DFT results

Task: estimate the r²SCAN+rVV10 result for NaCl-type TmSb.
Answer: imaginary part of the dielectric constant due to interband transitions at 3 eV 11 and imaginary part of the dielectric constant due to interband transitions at 5 eV 13

Q: What does r2SCAN meta-GGA give for Ca₃Au₂Sn in P4/mmm, No. 123?
A: The imaginary part of the dielectric constant due to interband transitions at 3 eV is 6.2 and the imaginary part of the dielectric constant due to interband transitions at 5 eV is 4.8.